Computed values

| Crystal | Space group | System | Theory | Remark | Result | experiment |
|---|---|---|---|---|---|---|
| Ti₂Ta₂SeS | Imma | - | HSE06+D3(BJ) | - | ΔEf -1.02 eV atom⁻¹ | - |
| Zn₃S₂Se | R3m | +4.5% isotropic strain within the (0001) plane | r²SCAN | - | E_strain 35.42 meV atom⁻¹; average in-plane normal stress (+ tensile, − compressive) 5.791 GPa | - |
| stibnite (antimony(III) sulfide) | - | +1.5% isotropic strain within the (001) plane | rVV10 | - | wavenumber of the lowest-lying optical phonon at the Brillouin zone centre (negative if imaginary) 14.47 cm^-1 | - |
| MgH₂CdO₂Cl₂ | P3m1 | - | r²SCAN | - | ΔEf -1.62 eV atom⁻¹ | - |
| Rb₂PdTeSe | Imm2 | - | r2SCAN+D3(BJ)-ATM | - | calculated VBM–CBM gap 1.05 eV | - |
| MgLaCu₂ intermetallic | R3̄m | - | r²SCAN | doubtful | Drude plasma frequency for light polarized along c 3.228 eV | - |
| Sn₂BiSbS₅ | R3m | - | r2SCAN+rVV10 | - | wavenumber of the lowest-lying optical phonon at the Brillouin zone centre (negative if imaginary) 26.08 cm^-1 | - |
| WTaAl₁₀ intermetallic | P312 | - | WC | - | ΔEf -0.17 eV atom⁻¹ | - |
| YAuS2 | R-3m | - | evGW0@r2SCAN | - | calculated Eg (direct) 3.990 eV | - |
| indium niobium vanadium oxide (In₂NbVO₈) | P2 | - | GGA-PBEsol | - | effective mass of electrons 2.19 m₀ | - |
| SrAg5 | P6/mmm | on the lattice of SrMg5 | HSE | - | wavenumber of the lowest-lying optical phonon at the Brillouin zone centre (negative if imaginary) 31.30 cm^-1 | - |
| zincblende indium(III) phosphide | F4̄3m | -1% isotropic strain within the (110) plane | HSE | - | calculated VBM–CBM gap 1.40 eV | unstrained InP (sphalerite, F-43m): band gap = 1.35 eV (at Γ) |
| ordered MnAl₀.₅In₀.₅ | P4/mmm | - | r2SCAN+SOC | - | magnetic moment per atom 1.72 μB/atom | - |
| Hg₂Mg₄SeTe₅ | P3m1 | -1.6% [112̄0] uniaxial strain | GGA-PBEsol | - | wavenumber of the lowest-lying optical phonon at the Brillouin zone centre (negative if imaginary) 14.80 cm^-1 | - |
| cesium palladium selenide (Cs₂PdSe₂) | Immm | - | r²SCAN | - | directionally averaged hole effective mass (harmonic mean) 1.206 m₀ | - |
| calcium cadmium zinc telluride (CaCd₂Zn₂Te₅) | R3m | - | LDA | - | ΔEf -0.55 eV atom⁻¹ | - |
| Ca2CoPt3 | C2/m | - | GGA-PBEsol | - | cell length a 8.816 Å; length of lattice vector b 5.409 Å; cell length c 5.160 Å; calculated density 11.55 g/cm³; average nearest-neighbour interatomic distance 2.722 Å; β (conventional cell) 122.2 deg | - |
| Ba₃SrZn₂Bi₂Sb₂ | Pm | - | GGA-PBEsol | - | V/N 34.7 Å³/atom | - |
| VCu₃Zn₂ intermetallic | P4/mmm | - | HSE | - | V/N 12.8 Å³/atom | - |
| W₂STeSe₂ | Cm | - | vdW-DF2 | - | ΔEf -0.38 eV atom⁻¹ | - |
| Ba3La4O9 | R32 | - | HSE | - | calculated VBM–CBM gap 4.39 eV | - |
| titanium molybdenum carbide (Ti₂Mo₂C₃) | C2/m | - | PBEsol+DMFT | - | long-time d-shell moment in the paramagnet (maximum over sites) 0.068 μ_B; max. d-shell μ_inst 1.734 μ_B; quasiparticle mass enhancement factor m*/mb 1.095 | - |
| TaRu₃ intermetallic | P6₃/mmc | - | mBEEF | - | V/N 14.2 Å³/atom | - |
| Pb2AlTaO6 | Pmm2 | - | mBJ | - | calculated VBM–CBM gap 2.32 eV | - |